* CoNi2Br6 (space group No. 12): r²SCAN+U+rVV10 ΔHf -0.67 eV atom⁻¹
* Ba3Te2Se (space group No. 71): r²SCAN+rVV10 ΔHf -2.19 eV atom⁻¹
* Mg2Ni21P6 (space group Fm-3m): r2SCAN meta-GGA ΔHf -0.42 eV atom⁻¹
* CoFe5Zr6 (space group No. 71): r2SCAN meta-GGA ΔHf -0.08 eV atom⁻¹
* HgBa2B2S6 (space group No. 12): r2SCAN meta-GGA ΔHf -1.19 eV atom⁻¹
* Sc2AgGa3 (space group Pmm2): r2SCAN meta-GGA ΔHf -0.55 eV atom⁻¹
* Ag2CuPd5 (space group No. 139): r2SCAN meta-GGA ΔHf 0.01 eV atom⁻¹
* Al3TbSrO7 (space group No. 35): r2SCAN meta-GGA ΔHf -3.44 eV atom⁻¹
* BiTi2 (space group No. 63): r2SCAN meta-GGA ΔHf -0.18 eV atom⁻¹
* AgLaOSe (space group No. 129): r2SCAN meta-GGA ΔHf -2.22 eV atom⁻¹
* Al10Fe2Hf (space group No. 63): r2SCAN meta-GGA ΔHf -0.24 eV atom⁻¹
* Ga5Ca3Sr2Si5 (space group No. 187): r2SCAN meta-GGA ΔHf -0.54 eV atom⁻¹
* GaNiV2 (space group No. 123): r2SCAN meta-GGA ΔHf -0.29 eV atom⁻¹
* LiFr2PS4 (space group No. 70): r²SCAN+rVV10 ΔHf -1.16 eV atom⁻¹
* TmBa2O3F (space group No. 129): r2SCAN meta-GGA ΔHf -3.54 eV atom⁻¹
* Sn2Ga2Mg3 (space group No. 12): r2SCAN meta-GGA ΔHf -0.09 eV atom⁻¹
* ordered Ba0.5Ca1.5Au (space group No. 12): r2SCAN meta-GGA ΔHf -0.56 eV atom⁻¹
* IrHf6Se2 (space group No. 189): r2SCAN meta-GGA ΔHf -0.75 eV atom⁻¹
* MgK2Cl3F (space group No. 71): r2SCAN meta-GGA ΔHf -2.54 eV atom⁻¹
* SnAg2Sc (space group No. 123): r2SCAN meta-GGA ΔHf -0.28 eV atom⁻¹
* PaCa2Rb3Te6 (space group No. 12): r²SCAN+rVV10 ΔHf -1.49 eV atom⁻¹
* Rh3Co3CaAs4 (space group No. 187): r2SCAN meta-GGA ΔHf -0.51 eV atom⁻¹
* CrLi6H8 (space group No. 225): r2SCAN meta-GGA ΔHf -0.36 eV atom⁻¹
* Na4Sc3MoO8 (space group R-3m): r²SCAN+U ΔHf -2.89 eV atom⁻¹
* CoNa4PoO6 (space group No. 13): r²SCAN+U ΔHf -1.54 eV atom⁻¹
* C12H12BN8O4PbRe (space group No. 2): r²SCAN+rVV10 ΔHf -0.33 eV atom⁻¹
* Zn4Au2Ca (space group No. 136): r2SCAN meta-GGA ΔHf -0.44 eV atom⁻¹
* LiGe3P3 (space group No. 26): r2SCAN meta-GGA ΔHf -0.21 eV atom⁻¹
* Au6LaBa2 (space group No. 191): r2SCAN meta-GGA ΔHf -0.80 eV atom⁻¹
* ZnPd9V2 (space group No. 123): r2SCAN meta-GGA ΔHf -0.32 eV atom⁻¹
* C12H8CaN2O6 (space group No. 14): r²SCAN+rVV10 ΔHf -0.49 eV atom⁻¹
* Cs2Rb3CuSb2 (space group R-3m): r²SCAN+rVV10 ΔHf -0.49 eV atom⁻¹